First-principles data

Formula & System & Theory & Remark & Result \\
\hline
surface-hydroxylated (0001) α-Al$_2$O$_3$ (areal density of bridging OH = 15.3 nm⁻²) & O atom (bonded to C and Al; accepting an H bond from O; one of 3 alike) of intact adsorbed Al(OMe)3, areal coverage of 0.73 per square nanometer & HSE06 ΔSCF on r²SCAN+rVV10 geometries & its lab check passed, but had no case like this & O 1s core-level binding energy (CLBE, from the surface's pre-adsorption vacuum level, aligned to one measured peak) 535.95 eV; O 1s binding energy shift relative to the substrate peak 1.79 eV \\
OH-terminated m-HfO$_2$(-111) (terminal OH: 2.3 nm⁻², bridging OH: 2.3 nm⁻²) & surface O atom (bonded to 3 Hf, and to Hf of the adsorbate; 1.2 Å below the adsorbate-free surface's top heavy atom) beside the adsorbed product of the step O-Hf(NEtMe)3* + O → O-Hf(NEtMe)2(NMeCHMe)* + OH (earlier: Hf(NEtMe)4 binds at O-H and loses NEtMe as HNEtMe), areal coverage of 0.76 per square nanometer & PBEsol ΔSCF on r²SCAN+rVV10 geometries & its lab check passed, but had no case like this; the product may have lower forms & O 1s core-level binding energy (CLBE, from the surface's pre-adsorption vacuum level, aligned to one measured peak) 535.23 eV; O 1s binding energy shift relative to the substrate peak -0.12 eV \\
hydroxylated monoclinic ZrO$_2$(001) surface (7.5 bridging OH/nm²) & surface O atom (bonded to 2 Zr, and to Hf of the adsorbate; 0.3 Å below the adsorbate-free surface's top heavy atom) beside the adsorbed product of the step O-Hf(C5H5)(NMe2)2* + H2O → O-Hf(C5H5)(NMe2)(OH)* + HNMe2 (earlier: HfCp(NMe2)3 binds at O-H and loses NMe2 as HNMe2), areal coverage of 0.93 per square nanometer & r²SCAN ΔSCF on r²SCAN+rVV10 geometries & its lab check passed, but had no case like this; the product may have lower forms & O 1s core-level binding energy (CLBE, from the surface's pre-adsorption vacuum level, aligned to one measured peak) 535.00 eV; O 1s binding energy shift relative to the substrate peak -0.03 eV; initial-state component of the O 1s binding energy shift with respect to the substrate line -0.10 eV; final-state contribution to the O 1s core-level shift relative to the substrate peak 0.07 eV \\
SiO$_2$ (amorphous, Si-CH$_3$ coverage 4.1 nm⁻²) & O atom (in NO; bonded to N, and to Si of the surface) of reacted NO (turned into CH3NO (with CH3 from the slab, on Si)), areal coverage of 0.69 per square nanometer & HSE06 ΔSCF on r²SCAN+rVV10 geometries & its lab check passed, but had no case like this; one small patch, and a learned potential made the glass; other products may be lower & O 1s core-level binding energy (CLBE, from the surface's pre-adsorption vacuum level, aligned to one measured peak) 538.29 eV; O 1s binding energy shift relative to the substrate peak 1.01 eV \\
bare rutile TiO2(110) & surface O atom (bonded to H and 2 Ti; level with the adsorbate-free surface's top heavy atom) beside the adsorbed product of the step MeOH → OMe* + H* (MeOH dissociates at a bond to H), coverage 0.87 per nm² & HSE06 ΔSCF on r²SCAN+rVV10 geometries & the product may have lower forms & O 1s core-level binding energy (CLBE, from the surface's pre-adsorption vacuum level, aligned to one measured peak) 537.34 eV; O 1s binding energy shift relative to the substrate peak 1.20 eV \\